TiMo3Se2Te6 in P3m1, #156 / N12 (remark: doubtful: it includes the strain energy of another functional's geometry) / formation energy -0.5 eV atom⁻¹